First-principles data

* dehydroxylated α-quartz SiO2(0001) with siloxane bridges, etch step (*O)3SiF + HF(g) + H2O(g) → (*O)2SiF2 + *OH + H2O(g) (HF breaking the Si-O back bond, with H2O as the proton's relay; once the site has reacted with 1 HF), in-plane cell area of 1.44 nm²: r2SCAN+rVV10 Δμ⊥ per cell (outward positive, post-step minus pre-step surface, any gas product gone) 0.04 e Å
* Si(001)–SiO2 interface model 3, Si atom (bonded to 3 Si at 2.35 to 2.46 Å; 2.4 Å from the defect's centre; 2.5 Å into the Si from the interface) at a Si vacancy with added 2 H (charge 0; 3.4 Å into the Si from the interface) in a stack: PBEsol ΔSCF on HSE06 geometries (remark: atoms' shifts narrowly missed their lab check; one small model of the interface; the frozen core made Si's shifts 12% too large in test molecules) Si 2p core-level shift (CLS) referenced to the same atom in the defect-free cell 0.06 eV, Si 2p binding-energy shift excluding final-state screening, vs. the same atom with no defect 0.43 eV, final-state (screening) contribution to the Si 2p binding energy shift relative to the same atom in the defect-free structure -0.37 eV
* reaction Al(N(CH3)2)3* → Al(N(CH3)2)2* + N(CH3)2* on Al-terminated θ-CuAl2(001) precovered with 2.2 hfac per nm², 1.83 nm² cell, hfac: hexafluoroacetylacetonate: harmonic transition-state theory on optB88-vdW//rev-vdW-DF2 (remark: the same calculation in rev-vdW-DF2 missed its lab check on clean surfaces' barriers; the layer has a lower arrangement that the search missed; the surface itself rearranges; the layer rearranges into a higher form than its reference, and a lower one may exist; the search may have missed a lower arrangement of the layer; may be too fast, as any rise to the separated fragments isn't counted) log10 of the reactive uptake coefficient at 300 °C, excluding site blocking by the layer -9.7
* rearranged form of amorphous Al2O3 with F, then modified (O replaced by 2 F: 5.4 per nm²), recoil ejection of AlF from the surface, kick along the outward surface normal applied to AlF as a unit, bridging ligands included, 1 Al-O, 3 Al-F and 1 F-Al surface bonds, Al 2.14 Å beneath the topmost atom, 1.11 nm² supercell, T = 0 K: r2SCAN+rVV10 on r2SCAN geometries (remark: not checked against measurements; a learned potential made the glass) frozen-fragment dissociation energy for loss of neutral AlF 14.00 eV
* monoclinic HfO2 (P21/c, monoclinic), La_Hf–Si_Hf center, charge state -1: r2SCAN (remark: such values missed their lab check) initial-state chemical shift of the oxygen 1s binding energy, referenced to the perfect lattice, for the atom with the higher value of 2 distinct kinds lying 3.0 Å from the centre of the defect 0.31 eV, initial-state shift in O 1s core-electron binding energy (ΔCEBE) from its perfect-crystal value, for a single atom 3.1 Å from the defect center -0.44 eV, oxygen 1s initial-state core-level shift (CLS) in binding energy with respect to the pristine crystal, for the one atom with the lower value among 2 inequivalent types 3.6 Å from the center of the defect -0.32 eV, initial-state chemical shift of the oxygen 1s binding energy, referenced to the perfect lattice, for the atom with the higher value of 2 distinct kinds lying 3.6 Å from the centre of the defect 0.12 eV, initial-state shift in O 1s core-electron binding energy (ΔCEBE) from its perfect-crystal value, for a single atom 3.7 Å from the defect center -1.14 eV, initial-state shift in O 1s core-electron binding energy (ΔCEBE) from its perfect-crystal value, for a single atom 3.9 Å from the defect center -0.42 eV
* 4H-SiC (P63mc, hexagonal), As_Si–Mg_Si center, 4H polytype, q = +1, S = 1, h and k sites of the Si sublattice, near-Cs symmetry: r2SCAN on HSE06 geometries (remark: such values missed their lab check; not corrected for spin contamination) electron spin dipole-dipole part of the fine-structure parameter D 1632 MHz, absolute value of the rhombic ZFS parameter E (spin-spin part) 205 MHz
* amorphous gallium zinc oxide with an atomic Ga:Zn ratio of 1:1, O atom (bonded to 1 Ga and 2 Zn at 1.80 to 1.94 Å) (the lower in coupling of 2 such), quenched, defect-free, sample ID 7: r2SCAN with semicore states (remark: such values missed their lab check; a learned potential made the glass) ¹⁷O NMR quadrupolar coupling parameter C_Q 3.76 MHz
* bare Ru(0001) surface, band of the C-C stretch of CH bonded to two C (mixed with the bend of CH bonded to two C and Ru; C-C stretch of CH bonded to two C and Ru; one mode per cell) at the reacting site before the step C5H5* + H* → CpH (earlier: CpH dissociates at a bond to H), simulation cell of 1.0 nm²: PBEsol (remark: such values missed their lab check in r2SCAN+rVV10) wave number (harmonic) 1277 1/cm
* Ta (Im-3m), randomly placed Nb atoms on Ta sites, 6.0 per 100 lattice sites: PBEsol rms displacement u_rms of atoms from their lattice sites 0.01 Å, peak principal strain w.r.t. the perfect crystal of equal volume, any cell, error up to 2 percentage points 0.1 %
* SnF4(001) slab, reaction Sn(OH)3* + F* + H2O(g) → Sn(OH)4* + HF(g) at a top Sn atom (originally bonded to 6 F), cell area 1.65 nm²: rev-vdW-DF2//r2SCAN+rVV10 (remark: not checked against measurements; a state is an ion pair, not a neutral adsorbed molecule) energy change on ligand uptake -0.12 eV
* H-covered AlN(0001) surface, reaction GaH(g) → GaH* (adsorption of a growth species), θ_H = 0.75 ML, cell area 1.00 nm²: rev-vdW-DF2//r2SCAN+rVV10 (remark: not checked against measurements) energy of the adsorbed system relative to the separated surface and adsorbate -2.52 eV
* the reaction SiBr2CH3* → CH3* + SiBr2* on Si-terminated HfSi(210) (axes b < c < a): optB88-vdW//rev-vdW-DF2 (remark: not checked against measurements) reaction energy with each species adsorbed separately 0.86 eV